* orthorhombic manganese aluminum gallium germanide Mn₂AlGaGe₂ (Imma): PBEsol+SOC magnetic moment per atom 0.70 μB/atom
* Pu2Ni2Sn (P4/mbm): HISS (remark: not the ground state) magnetic moment per atom 2.11 μB/atom